Simulation summary

Mo (110), bare, reaction [C4H10N]* + MoCl5 → Cl* + [C4H10N]MoCl4 at a full inhibitor layer of butylamine (bound by BuNH2 → C4H10N* + ½ H2; 5.9 per nm²), A = 1.54 nm² per cell / optB88-vdW//r2SCAN+rVV10 (remark: not checked against measurements) / ΔEr for forming the adsorbed products from the non-interacting reactants: -0.78 eV / reaction energy including product desorption, relative to the separated reactants: 0.22 eV
α-cristobalite SiO2(101) with 4.9 single silanols per nm², reaction O-SiH2(NHtBu)* → O-SiH2(NH2)* + Me2C=CH2 (alkene elimination; following O-H* + SiH2(NHtBu)2 → O-SiH2(NHtBu)* + tBuNH2; the grafted Si is bonded to one O of the surface), 1.63 nm² cell / rev-vdW-DF2//r2SCAN+rVV10 (remark: not checked against measurements) / reaction energy with products at infinite separation: 0.84 eV / reaction energy to the adsorbed products, before desorption: 0.60 eV / desorption energy E_des (gaseous product): 0.24 eV
amorphous phase of La2Si2O7, reaction La-O + H2O → La-OH + H-O of one molecule with one La-O bond, single reaction site chosen for low E_product, 2.36 Å bond, first shell of attacked La: 7 O, of leaving O: 3 La, θ at O = 109° and 110° relative to the bond / r2SCAN on r2SCAN+rVV10 geometries (remark: the same calculation in r2SCAN+rVV10 missed its lab check on reaction energies; a learned potential made the glass; other bonds change too; the search is unsure in glasses with a metal; the molecule falls apart with no barrier; the attacked bond doesn't fully break) / reaction energy relative to the gas-phase molecule and the pristine glass (negative = exothermic): -1.67 eV
reaction Ru(chd)(CO)2* → Ru(chd)(CO)* + CO* on Ru(10-15), chd: 1,3-cyclohexadiene / optB88-vdW//rev-vdW-DF2 (remark: this method puts whole depositions too far uphill) / ΔE of reaction with adsorbates at infinite separation: -0.04 eV